* wurtzite GaN [P63mc], Cd on Ga's site next to interstitial F, in its lowest form at each charge: DD-r²SCAN (remark: the spin is unsure; not checked against measurements) lowest principal value of the elastic dipole (positive if it expands the crystal) (charge 0) 20.1 eV, middle principal value of the elastic dipole (positive if it expands the crystal) (charge 0) 21.4 eV, highest principal value of the elastic dipole (positive if it expands the crystal) (charge 0) 32.6 eV
* amorphous In-Ga-O with In:Ga = 1:2, O atom (bonded to 2 In and 2 Ga at 1.84 to 2.29 Å), non-defective cell, melt-quench realization 3: HSE06 on r²SCAN geometries (remark: such values missed their lab check; a learned potential made the glass) quadrupole coupling C_Q of ¹⁷O -3.63 MHz
* InN (10-10) surface, otherwise clean, reaction NH2* + H* → NH* + H2(g) (elimination from an adsorbed fragment; the group's H leaves with the other site's H, and its N atom bonds to that site) at two bonded surface atoms (In-NH2 and N-H), A = 1.61 nm² per surface cell: r²SCAN+rVV10 (remark: the surface rearranged as it relaxed) length of the new N-N bond in the product 1.32 Å
* gas-phase oxidative addition Ru(cymene) + H2S → RuH(cymene)(SH), cymene: p-cymene: PW6B95-D3(BJ)//ωB97X-D3(BJ) (ωB97X-V for some structures) (remark: the same calculation in ωB97M-V missed its lab check on transition metals' reaction enthalpies) reaction enthalpy at 298 K -241.9 kJ/mol
* baddeleyite-type HfO2, Se substitutional on O (Se_O), charge +1, spin 1/2, on the O site with 3 Hf at a mean 2.08 Å, about C1 symmetry, nucleus: O with 3 Hf at 2.05 to 2.25 Å, 2.44 Å from the atom with the most spin: HSE06 (remark: this charge is never the stable one) principal ¹⁷O hyperfine value (smallest in size) -9.11 MHz, principal ¹⁷O hyperfine value (middle in size) -9.79 MHz, principal ¹⁷O hyperfine value (largest in size) -115 MHz, core-polarization part of the isotropic ¹⁷O hyperfine coupling 30.2 MHz
* β-Si3N4, B-Si pair (B_Si–Si_N), on N bonded to 3 Si at 1.73 Å on average, magnetization 0 μB per cell at charge +2 and 1 μB per cell at charge +1: DD-r²SCAN mass-weighted displacement ΔQ between the charge states (+2/+1) 2.82 amu^½ Å, largest displacement of an atom between the charge states (+2/+1) 0.33 Å
* AlH(CH3)2(ad) → Al(CH3)2(ad) + H(ad) on Al/Rh-terminated RhAl(110) precovered with CH2CHCH2 at 3.0 × 10¹⁴ cm⁻², in-plane cell area 1.01 nm²: harmonic transition-state theory on r²SCAN+rVV10//rev-vdW-DF2 (remark: the same calculation in rev-vdW-DF2 missed its lab check on clean surfaces' barriers) log10 of the forward rate constant in s⁻¹ (200 °C) 11.7, log10 of the forward rate constant in s⁻¹ (300 °C) 11.9, log10 of the forward rate constant in s⁻¹ (400 °C) 12.1, log10 of the backward rate constant in s⁻¹ (300 °C, per site at unit coverages) 10.0, log10 of the reaction probability per collision from the gas (300 °C, if the layer doesn't block it) 0.0
* reaction Ni(EtCp)2* → Ni(EtCp)* + (EtCp)* on Ni/Si-terminated NiSi(111) precovered with 1.3 (EtCp) per nm², in-plane cell area 1.54 nm²: r²SCAN+rVV10//rev-vdW-DF2 (remark: the same calculation in rev-vdW-DF2 missed its lab check on clean surfaces' barriers; DFT didn't follow the whole path; the clean surface's cell may differ in width; the clean surface's value is doubtful) energy of the transition state less that on the clean surface, both relative to the gas 0.78 eV
* gaseous Zr(OMe)4(PH3), name: tetramethoxo(phosphine)zirconium: ωB97M-V//ωB97X-D3(BJ) O 2p share of the orbital emptied by vertical ionization 59 %, P 3p share of the orbital emptied by vertical ionization 18 %, H 1s share of the orbital emptied by vertical ionization 12 %, P 3s share of the orbital emptied by vertical ionization 5 %, root-mean-square radius of the orbital emptied by vertical ionization 2.5 Å
* the reactant complex of the gas-phase protolysis Ta(NH2)2Br3 + NH3 → Ta(NH2)3Br2 + HBr, singlet: PW6B95-D3(BJ)//ωB97X-D3(BJ) (remark: not checked against measurements) enthalpy at 298 K relative to the separated reactants -101.1 kJ/mol
* wurtzite AlN [P63mc], B-S pair (B_Al–S_N), Cs geometry, charge q = +1: HSE06 at r²SCAN's lattice mean distance from B to 3 N neighbours (for the defect's B) 1.601 Å
* InGaZnO4 with an amorphous structure, one Kr atom, min.-energy site, 1 cell, d(center–nearest atom) = 1.67 Å in pristine glass, min. contact d(Kr···O) = 2.75 Å: PBE0-D3(BJ) on r²SCAN+rVV10 geometries (remark: not checked against measurements; a learned potential made the glass; bonds of the glass change; the energy may include a settling of the glass) solution energy (from the free gas, negative if bound) 1.69 eV
* Ni2Si [Pnma], Hf substitutional on Ni (Hf_Ni), lowest-energy inequivalent site: r²SCAN (remark: not checked against measurements) solution energy (against bulk Hf and bulk Ni) 0.89 eV
* the aqueous cleavage of the Ti-N bond of Ti(OH)3-NH2 (a cluster model of the oxidised surface of a nitride of Ti) by H2O2 (keeping its O-O bond), 3 further explicit waters, etchant at 1 mol/L, a path on which the metal first binds the new group: ωB97M-V/SMD//B3LYP-D4 (remark: this method missed its lab check; in ωB97M-V/SMD it lies below a neighboring minimum, so is no barrier from that side; includes the metal's uptake of water; the metal may hold too few waters) Gibbs energy of the third transition state relative to the separated reactants (H transfer, 25 °C) -14.2 kJ/mol
* uncovered (111) face of platinum, C atom (bonded to O and 2 C, and to Pt of the surface; C-O 1.34 Å, C-C 1.43 to 1.53 Å, C-surface Pt 2.24 Å) of intact adsorbed hexafluoroacetylacetone (enol), surface coverage 0.94 nm⁻²: PBEsol ΔSCF on r²SCAN+rVV10 geometries (remark: its lab check passed, but had no case like this) core-level C 1s binding energy (from the Fermi level, calibrated to one measured line) 286.02 eV
* oxidation of the Si-Si bond in the silicon cluster model SiH(SiH3)(OH)-SiH3 by H2SO5 in aqueous solution, nonconcerted oxidation, 3 additional explicit H₂O, 1 M preformed etchant complex: ωB97M-V/C-PCM//B3LYP-D4 (remark: this method missed its lab check; the change with temperature is unreliable; probably too high, as this functional overestimates saddles with a long O-O bond) log10 of the Eyring rate per bond in s⁻¹ (80 °C, 1 mol/L of preassociated etchant) -3.4, log10 of the Eyring rate per bond in s⁻¹ (130 °C, 1 mol/L of preassociated etchant) -2.4
* amorphous Al2O3 on amorphous InGaZnO4, O atom (bonded to 2 Al at 1.72 Å with an angle of 133°; 2.8 Å from the defect's centre; 2.1 Å into the amorphous Al2O3 from the interface) at an O vacancy with added N (charge -1; 1.8 Å into the amorphous Al2O3 from the interface) in a stack: PBEsol ΔSCF on HSE06 geometries (remark: atoms' shifts narrowly missed their lab check; one small model of the interface) core-level O 1s binding-energy shift (relative to the mean line inside the amorphous Al2O3 without the defect) -1.57 eV, initial-state part of the O 1s shift (relative to the mean line inside the amorphous Al2O3 without the defect) -1.30 eV, final-state (screening) part of the O 1s shift (relative to the mean line inside the amorphous Al2O3 without the defect) -0.27 eV
* clean InSb (110) facet, reaction GaCl(g) → GaCl* (adsorption of a growth species), A = 1.80 nm² per surface cell: RPBE//r²SCAN+rVV10 (remark: not checked against measurements) adsorption energy (negative if bound) -0.42 eV
* reaction SiH4* + Br* → SiH3* + HBr* on Si-terminated tetragonal MoSi2(112) precovered with 6.5 Br per nm², in-plane cell area 1.24 nm²: rev-vdW-DF2 (remark: not checked against measurements; the surface itself rearranges; the layer rearranges into a higher form than its reference, and a lower one may exist; the layer has a lower arrangement that the search missed) reaction energy (each species adsorbed separately) 0.95 eV
* hydroxylated α-Al2O3(0001), with 15.3 bridging OH per nm², surface O atom (bonded to H and 2 Al, and to Co of the adsorbate; donating 2 H bonds to O; level with the adsorbate-free surface's top heavy atom) beside the adsorbed product of the step O-H* + CoCp(CO)2 → O-Co(CO)2* + CpH, coverage 0.73 per nm²: PBEsol ΔSCF on r²SCAN+rVV10 geometries (remark: its lab check passed, but had no case like this; the product may have lower forms) core-level O 1s binding energy (from the vacuum level of the adsorbate-free surface, calibrated to one measured line) 536.35 eV, core-level O 1s binding-energy shift (relative to the substrate's own line) 2.01 eV
* α-quartz SiO2 [P3221], B on Si's site next to P on Si's site, net spin 1 μB at charge -1 and 0 μB at charge -2, in a metastable form at charge -2: HISS (remark: one charge is never the lowest (negative U); the pair isn't bound at some charges; such values missed their lab check) vertical photoionization energy (electron release from charge -2) 4.28 eV, vertical emission energy if radiative (hole capture at charge -2) 4.70 eV
* bare rutile GeO2(110), ordered monolayer of the phosphonic acid C18H39O3P (R-PO(OH)2 → RPO3H* + H*, R = octadecyl, H* on a surface anion), 2.8 molecules per nm², 1 per cell: r²SCAN+rVV10 on rev-vdW-DF2 geometries (remark: not checked against measurements; sensitive to the slab's thickness) reaction energy per molecule (from the uncoated surface and the gas, negative if favourable) -4.85 eV
* O interstitial near the interface between Al2O3 and Ga-terminated GaAs(001), 2.4 Å into the GaAs from interface 2, the lower cation-terminated (001) face of GaAs against Al2O3, bonded to 1 As + 1 Ga at charge 0, bonded to 4 Ga at charge -2: HISS (remark: one site in one model; its depth differs with its charge; the same calculation in HSE06 missed its lab check) effective correlation energy U (charge -1) -3.06 eV
* the gas-phase protolysis SiHFI2 + HF → SiF2I2 + H2: PW6B95-D3(BJ)//ωB97X-D3(BJ) reaction enthalpy at 298 K -128.5 kJ/mol